First-principles data

When triclinic Li4IrO5 (#2) is calculated with DFT-r2SCAN, the separation of the two highest valence bands in the VBM spin channel is 0.00 eV.
When tetragonal HgFeBr4 (#112) is calculated with r2SCAN+U+rVV10, the separation of the two highest valence bands in the VBM spin channel is 0.69 eV.
When Ag2HgF6 (P-1) is calculated with r2SCAN+rVV10, the separation of the two highest valence bands in the VBM spin channel is 0.00 eV.
We ran r2SCAN+U+rVV10 on monoclinic CoCl2·6H2O (#12) and found that its separation of the two highest valence bands in the VBM spin channel is 0.00 eV.
When trigonal BaMnTeO6 (#149) is calculated with r2SCAN+U, the separation of the two highest valence bands in the VBM spin channel is 0.11 eV.
We ran r2SCAN+rVV10 on trigonal Rb3Np2PuTe6 (#162) and found that its separation of the two highest valence bands in the VBM spin channel is 0.07 eV.
We ran r2SCAN+U on rhombohedral PbFe2O(BO3)2 (#155) and found that its separation of the two highest valence bands in the VBM spin channel is 0.04 eV.
When monoclinic MnScInTe3 (#11) is calculated with r2SCAN+rVV10, the separation of the two highest valence bands in the VBM spin channel is 0.42 eV.
We ran DFT-r2SCAN on trigonal RbPuMo2O8 (#164) and found that its separation of the two highest valence bands in the VBM spin channel is 0.13 eV.
When SrEu2V2O8 (R-3m) is calculated with DFT-r2SCAN, the separation of the two highest valence bands in the VBM spin channel is 0.00 eV.
When Sr2AlMoO6 (I4/mmm) is calculated with r2SCAN+U, the separation of the two highest valence bands in the VBM spin channel is 1.41 eV.
When monoclinic Mn2O(PO4) (#15) is calculated with r2SCAN+U, the separation of the two highest valence bands in the VBM spin channel is 0.00 eV.